Computed values

amorphous InGaZnO4 (cooled at 3 K/ps), O atom (bonded to 2 In, 1 Ga and 1 Zn at 1.88 to 2.25 Å), defect-free, quenched sample 4 / r²SCAN (remark: such values missed their lab check; a learned potential made the glass) / ¹⁷O C_Q: 2.10 MHz / EFG tensor asymmetry: 0.25